* La4RuPt (C2/c, monoclinic): r2SCAN formation energy per atom -0.58 eV/atom
* C15H18O5 (P21, monoclinic): r2SCAN+rVV10 formation energy per atom -0.31 eV/atom
* CaRhSb2 (P4/nmm, tetragonal): r2SCAN formation energy per atom -0.75 eV/atom
* La2Rh4InSn3 (P-4m2, tetragonal): r2SCAN formation energy per atom -0.78 eV/atom
* Na4(O2)F5 (C2/m, monoclinic): r2SCAN formation energy per atom -2.11 eV/atom
* RbMnPuCl6 (P-31c, trigonal): r2SCAN+U formation energy per atom -2.14 eV/atom
* Sr5Al5Bi (P-6m2): r2SCAN formation energy per atom -0.47 eV/atom
* K4AsH (C2/c): r2SCAN+rVV10 formation energy per atom -0.35 eV/atom